crystal	case	functional	remark	result
pristine Si(001)(2×1)	band of the Si-H stretch of SiH bonded to three Si (one mode per cell) at the reacting site after the step SiH4(g) → SiH3* + H* (at neighbouring atoms of two dimers in one row (bare Si and bare Ge)), slab model with a cell area of 2.4 nm²	PBEsol	the product may have lower forms	mean length of the bonds involved in the stretch 1.509 angstrom
OH-covered monoclinic HfO2(-111) (2.3 terminal OH nm⁻², 2.3 bridging OH nm⁻²)	band of the antisymmetric C-H stretch of CH3 bonded to Si (mixed with the antisymmetric C-H stretch of CH3 bonded to N; 5 modes per cell) at the reacting site after the step O-H* + SiMe2(NMe2)2 → O-SiMe2(NMe2)* + HNMe2, slab model with a cell area of 1.3 nm²	PBEsol	the product may have lower forms	mean length of the bonds involved in the stretch 1.105 angstrom
bare (0001) surface of α-Al2O3	band of the Al-O stretch of O bonded to two Al and Hf (mixed with the skeletal bend at Al bonded to six O; one mode per cell) at the reacting site after the step HfCl4 → HfCl3* + Cl*, slab model with a cell area of 1.4 nm²	rev-vdW-DF2	the product may have lower forms	mean length of the bonds involved in the stretch 1.793 angstrom
hydroxylated rutile SnO2(110), with 4.7 terminal OH and 4.7 bridging OH per nm²	band of the O-H stretch of hydrogen-bonded OH bonded to two Sn (6 modes per cell), slab model with a cell area of 1.3 nm²	rev-vdW-DF2	-	mean length of the bonds involved in the stretch 1.027 angstrom
AlN(10-10), with one NH2 on each top Al and one H on each top N	band of the Al-N stretch of NH2 bonded to Al (mixed with the rock of NH2 bonded to Al; motion of the slab's own bonds; the higher in wavenumber of 2 such; one mode per cell) at the reacting site before the step N-H* + MoO2Cl2 → N-MoO2Cl* + HCl, 0.9 nm² cell	r2SCAN+rVV10	-	mean length of the bonds involved in the stretch 1.829 angstrom; Cartesian IFC between the bonded atoms in the bond direction 15.4 eV/Å²; share of the assigned vibration in the band 38 %
β-phase Si3N4 (0001) surface with areal densities of 6.0 NH2/nm² and 6.0 NH/nm²	band of the antisymmetric Si-N stretch of NH bonded to two Si (one mode per cell) at the reacting site after the step N-H* + SiMe3(NMe2) → N-SiMe2(NMe2)* + CH4, slab model with a cell area of 1.5 nm²	rev-vdW-DF2	the product may have lower forms	mean length of the bonds involved in the stretch 1.731 angstrom
α-cristobalite SiO2(101) with 4.9 NH2 per nm²	band of the antisymmetric N-H stretch of weakly hydrogen-bonded NH2 bonded to Si (one mode per cell) at the reacting site before the step N-H* + SiMe3(NMe2) → N-SiMe3* + HNMe2, 1.6 nm² cell	r2SCAN+rVV10	one of several forms of this termination	mean length of the bonds involved in the stretch 1.009 angstrom; Cartesian IFC between the bonded atoms in the bond direction 42.6 eV/Å²
otherwise H-covered 4H-SiC(000-1) with bilayer steps	band of the C-H stretch of CH bonded to three Si (one mode per cell) at the reacting site after the step SiH4(g) → SiH3* + H* (at an atom of a step's edge and the lower terrace's nearest (bare Si and bare C); with very narrow terraces), slab model with a cell area of 2.6 nm²	rev-vdW-DF2	the product may have lower forms	mean length of the bonds involved in the stretch 1.108 angstrom
clean Si0.75Ge0.25(001)-2×1	band of the antisymmetric Si-H stretch of SiH3 bonded to Si (one mode per cell) at the reacting site after the step SiH4(g) → SiH3* + H* (at the two atoms of one dimer (bare Si and bare Si)), slab model with a cell area of 2.4 nm²	r2SCAN+rVV10	the product may have lower forms	mean length of the bonds involved in the stretch 1.485 angstrom; Cartesian IFC between the bonded atoms in the bond direction 16.7 eV/Å²
(2×1)-reconstructed Ge(100) surface with each dimer atom capped by a single H	band of the symmetric C-H stretch of CH3 bonded to Si (3 modes per cell) at the reacting site after the step Ge-H* + SiMe3(NMe2) → Ge-SiMe3* + HNMe2, slab model with a cell area of 1.3 nm²	PBEsol	the product may have lower forms	mean length of the bonds involved in the stretch 1.104 angstrom
GaN(0001), with three Cl for every four top Ga atoms	band of the Ga-Cl stretch of Cl bonded to Ga (mixed with the motion of the slab's own bonds; 3 modes per cell), slab model with a cell area of 1.0 nm²	PBEsol	the slab has an unscreened polarization field	mean length of the bonds involved in the stretch 2.170 angstrom
hydroxylated m-ZrO2(-111) surface at a bridging OH coverage of 4.5 nm⁻²	band of the O-H stretch of OH bonded to two Zr (4 modes per cell) at the reacting site before the step O-H* + MoO2Cl2 → O-MoO2Cl* + HCl, slab model with a cell area of 1.3 nm²	r2SCAN+rVV10	-	mean length of the bonds involved in the stretch 0.964 angstrom; Cartesian IFC between the bonded atoms in the bond direction 48.4 eV/Å²